Calculated properties

Within DFT-r2SCAN, the (103) surface of Ti3CN2 (Immm, no. 71) is found to have a work function of 3.11 eV. monoclinic CrSrO4 was studied in Boltzmann equation in r2SCAN, where its share of the lattice thermal conductivity that is tunnelling between modes at 300 K by the Boltzmann equation in r2SCAN equals 27.68 %, its ratio of the best direction's lattice thermal conductivity to the worst's at 300 K by the Boltzmann equation in r2SCAN equals 1.29, its lattice thermal conductivity in its worst direction at 300 K by the Boltzmann equation in r2SCAN equals 1.26 W/(m K), its mean width of the phonons, as a share of their frequency, at 300 K by the Boltzmann equation in r2SCAN equals 4.08 % and its mean lattice thermal conductivity in r2SCAN at 300 K equals 1.44 W/(m K). Within HSEsol, AgAlTeS (Cc) is found to have a magnetic moment of 0.00 μB/atom. antiperovskite InTi3C was studied in phonons alone in r2SCAN, at 300 K, where its mean free path of electrons at 300 K in r2SCAN, with any correction for spin-orbit coupling equals 4.0 nm and its phonon-limited resistivity at 300 K in r2SCAN, with any correction for spin-orbit coupling equals 43.34 μΩ cm.